Calculated properties

When VIr2Zn in P4/mmm, No. 123 is calculated with PBEsol (remark: without LO-TO splitting), the ω_max(Γ) is 292 1/cm.
When CdMg2S2Se in R3m (at 2 GPa) is calculated with HSE06, the relative volume variation is -3.337 %.
When SnB2TiS6 in R-3, No. 148 is calculated with PBEsol (remark: doubtful: the gap is so narrow that the bands may be inverted), the conduction-band effective mass is 0.34 m_e.
We ran PET-MAD-S 1.6 (machine-learned potential) on CTiV in P-3m1, No. 164 ((2,2) superlattice) and found that its formation enthalpy is -0.68 eV atom⁻¹.